Simulation summary

Within r2SCAN+rVV10, the etch step *RuF4 + *F → RuF5(g) (the Ru is an adatom, and takes F from the terrace) on Ru(0001) with 1.0 F per nm² on its terrace (1.01 nm² cell) (remark: other bonds change too; the open-shell product is less sure) is found to have a ΔZPE of reaction with the products at infinite separation of 0.02 eV. Within r2SCAN+rVV10, the ligand transfer F* + SiCl2(CH3)2 → Cl* + SiFCl(CH3)2, which hands Cl to a top Zr atom (originally bonded to 5 F and 3 O) on fluorinated monoclinic ZrO2(-111) surface at a F coverage of 18.0 nm⁻² (surface area of 1.33 nm² per cell) (remark: the product has a lower form; the starting site has a lower form; the surface is metastable, as it has a lower form) is found to have a zero-point energy correction to the reaction energy, from separated reactants to separated products of 0.01 eV. The etch step (*Ge)2(*GeF)SiF + H(g) → (*Ge)2SiHF + *GeF• (H• breaking the Si-Ge dimer bond, from the Si side) on Si0.5Ge0.5(100)-(2×1) slab with every dimer atom bonded to a single F (site with one Si atom initially bonded to one F (1.59 Å) and three Ge (2.38, 2.39, 2.46 Å), 1.22 nm² surface cell) was studied in r2SCAN+rVV10 (remark: one random arrangement of the alloy), where its ΔE_ZPE for the reaction, from isolated reactants to product equals 0.20 eV. Within r2SCAN+rVV10, the reaction SiH2(g) → SiH2* (addition to dangling bonds; the Si atom bridges the two sites) at two neighbouring rebonded atoms at a step's foot (bare Si and bare Si) on clean Si(001)-2×1 with rebonded SB steps (4.73 nm² cell) (remark: a structure isn't fully relaxed; the steps were kept buckled, though a level form with spins is lower in some methods) is found to have a change in zero-point energy from the separated reactants to the product of 0.17 eV. Within r2SCAN+rVV10, the reaction O-H* + (O)2WCl3* → (O)3WCl2* + HCl (later ligand exchange; following O-H* + WCl5 → O-WCl4* + HCl and then O-H* + O-WCl4* → (O)2WCl3* + HCl; the grafted W is bonded to two O of the surface) on amorphous SiO2 surface with an OH density of 4.1 nm⁻² (A = 1.45 nm² per surface cell) (remark: may be largely strain; one patch of a glass that a learned potential made) is found to have a ΔZPE of reaction (to separated products) of -0.14 eV. The etch step *PtF3 + *F → PtF4(g) (the Pt is an adatom, and takes F from the terrace) on Pt(111) at a terrace loading of 3.7 F/nm² (surface area of 1.07 nm² per cell) was studied in r2SCAN+rVV10 (remark: its electronic state is in doubt; the open-shell product is less sure), where its ΔZPE of reaction with the products at infinite separation equals -0.01 eV. The reaction O-H* + (O)2Ti(OiPr)2* → (O)3Ti(OiPr)* + iPrOH (later ligand exchange; following O-H* + Ti(OiPr)4 → O-Ti(OiPr)3* + iPrOH and then O-H* + O-Ti(OiPr)3* → (O)2Ti(OiPr)2* + iPrOH; the grafted Ti is bonded to two O of the surface) on hydroxylated anatase TiO2(001), with 4.7 terminal OH per nm² (1.28 nm² cell) was studied in r2SCAN+rVV10 (remark: may be largely strain), where its ΔZPE of reaction (to separated products) equals 0.03 eV. The etch step PF3(g) → F (on 2 Zn) + PF2 (on 1 O and 1 Zn) (PF3 breaking its P-F bond) on pristine wurtzite ZnO(10-10) (simulation cell of 1.34 nm²) was studied in r2SCAN+rVV10, where its ΔZPE_rxn (separated reactants → product) equals 0.01 eV. Within r2SCAN+rVV10, the reaction O-H* + ZrCl4 → O-ZrCl3* + HCl (first ligand exchange) on hydroxylated α-Al2O3(0001), with 15.3 bridging OH per nm² (1.37 nm² cell) (remark: other bonds change too) is found to have a zero-point energy correction to the reaction energy from the separated reactants to the separated products of -0.14 eV. Within r2SCAN+rVV10, the etch step *AlI + *I → AlI2(g) (the Al is an adatom, and takes I from the terrace) on Al(111) with 0.9 I per nm² on its terrace (1.10 nm² cell) (remark: the open-shell product is less sure) is found to have a ΔZPE of reaction with the products at infinite separation of -0.01 eV. The reaction BH3 → BH2* + H* (dissociative adsorption) on bare Ir(111) (1.02 nm² cell) was studied in r2SCAN+rVV10 (remark: other bonds change too), where its change in zero-point energy from the separated reactants to the product equals 0.00 eV. The reaction Si-N + HBr → Si-Br + H-N of one molecule with one Si-N bond in hydrogenated amorphous silicon nitride (SiN:H) with 20% H (modelled as Si44N62H26) (at one 1.74 Å bond picked as typical, with the attacked Si bonded to 4 N, and the leaving N to 3 Si at angles of 116° and 126° to the bond) was studied in r2SCAN+rVV10 (remark: the glass is a bond-switching model; the molecule splits at another bond first), where its zero-point energy correction to the reaction energy (relative to the free gas and the empty glass) equals 0.16 eV. Within r2SCAN+rVV10, the reaction Cl* + H* → HCl(g) (recombinative desorption) at the two atoms of one dimer (Si-Cl and Si-H) on otherwise clean (001) surface of Si0.75Ge0.25, 2×1 reconstructed (A = 2.41 nm² per surface cell) (remark: one random arrangement of the alloy; the surface rearranged as it relaxed) is found to have a ΔZPE of reaction (to separated products) of -0.08 eV. The ligand transfer O* + SF4 → O-SF3* + F*, which hands F to a top In atom (originally bonded to 5 O) on clean bixbyite In2O3(111) (surface area of 1.78 nm² per cell) was studied in r2SCAN+rVV10 (remark: other bonds change too; the ligand ends on another atom), where its ΔE_ZPE for the reaction, from isolated reactants to product equals 0.01 eV. The reaction Hf-N + NH3 → Hf-NH2 + H-N of one molecule with one Hf-N bond in amorphous Hf2Si2O5N2 (at one 2.38 Å bond picked as typical, with the attacked Hf bonded to 4 O and 2 N, and the leaving N to 2 Si and 2 Hf at angles of 94°, 96° and 141° to the bond) was studied in r2SCAN+rVV10 (remark: a learned potential made the glass; other bonds change too), where its zero-point energy correction to the reaction energy (relative to the free gas and the empty glass) equals 0.06 eV. Within r2SCAN+rVV10, the etch step ClF3(g) → Cl (on 1 Co and 1 Si) + 3 F (each on 1 Si) (ClF3 breaking its Cl-F bond) on pristine CoSi2(111) with its top three atomic layers stacked Si/Co/Si (surface area of 1.10 nm² per cell) (remark: other bonds change too) is found to have a ΔE_ZPE for the reaction, from isolated reactants to product of 0.03 eV. Within r2SCAN+rVV10, the reaction Al-O + HF → Al-F + H-O of one molecule with one Al-O bond in amorphous HfAl2O5 (at one 1.85 Å bond picked for a low transition state, with the attacked Al bonded to 5 O, and the leaving O to 3 Al at angles of 95° and 125° to the bond) (remark: a learned potential made the glass; other bonds change too; the molecule falls apart with no barrier; the attacked bond doesn't fully break) is found to have a zero-point energy correction to the reaction energy (relative to the free gas and the empty glass) of 0.12 eV. The etch step (*Ge)2(*GeH)GeH + N2O(g) → (*Ge)(*GeH)GeH-O-*Ge + N2(g) (N2O inserting O into the Ge-Ge back bond) on germanium (100)-(2×1) with a single hydrogen on each dimer atom (surface area of 1.28 nm² per cell) was studied in r2SCAN+rVV10 (remark: other bonds change too), where its zero-point energy correction to the reaction energy, from separated reactants to separated products equals -0.06 eV. The reaction P-O + NH3 → P-NH2 + H-O of one molecule with one P-O bond in phosphosilicate glass with one P to eight Si (modelled as Si32P4O74) (at one 1.58 Å bond picked for a low transition state, with the attacked P bonded to 4 O, and the leaving O to 2 P at an angle of 132° to the bond) was studied in r2SCAN+rVV10 (remark: the glass is a bond-switching model), where its zero-point energy correction to the reaction energy (relative to the free gas and the empty glass) equals 0.10 eV. The ligand transfer F* + AlCl(CH3)2 → Cl* + AlF(CH3)2, which hands Cl to a top Ga atom (originally bonded to 5 F) on GaF3(01-12) at its fivefold site (2.01 nm² cell) was studied in r2SCAN+rVV10 (remark: the ligand ends on another atom), where its zero-point energy correction to the reaction energy, from separated reactants to separated products equals 0.00 eV. Within r2SCAN+rVV10, the etch step F2(g) → 2 F (near the surface, with no covalent bond to it), with none of the surface's bonds parted (the first reaction of F2 near the Si-N back bond of (*N)2SiF2; once the site has reacted with 1 HF; the site also has a dative bond to *NH2) on β-Si3N4(0001) surface with 6.0 NH2 and 6.0 NH groups per nm² (surface area of 1.50 nm² per cell) (remark: its electronic state is in doubt) is found to have a ΔE_ZPE for the reaction, from isolated reactants to product of -0.04 eV. Within r2SCAN+rVV10, the reaction C2H2(g) → C2H2* (addition to dangling bonds; one C atom bonds to each site) at an atom of a step's edge and the lower terrace's nearest (bare Si and bare C) on stepped (000-1) surface of 4H-SiC (bilayer step height), all other surface sites capped by H (A = 2.62 nm² per surface cell) is found to have a change in zero-point energy from the separated reactants to the product of 0.19 eV. Within r2SCAN+rVV10, the reaction Si-O + HCl → Si-Cl + H-O of one molecule with one Si-O bond in amorphous silicon oxycarbide with 9% C and no H (modelled as Si42C10O64) (at one 1.63 Å bond picked as typical, with the attacked Si bonded to 4 O, and the leaving O to 2 Si at an angle of 134° to the bond) (remark: the glass is a bond-switching model; the attacked bond doesn't fully break) is found to have a zero-point energy correction to the reaction energy (relative to the free gas and the empty glass) of 0.16 eV. The etch step *ReO + *O → ReO2(g) (the Re is an adatom, and takes O from the terrace) on Re(0001) at a terrace loading of 3.8 O/nm² (surface area of 1.05 nm² per cell) was studied in r2SCAN+rVV10 (remark: the open-shell product is less sure), where its ΔZPE of reaction with the products at infinite separation equals -0.05 eV.